First-principles data

At the DFT (PBEsol) level, Ca<sub>2</sub>ScPO<sub>6</sub> (I4/m, #87) shows a cell volume per atom of 10.4 A^3/atom.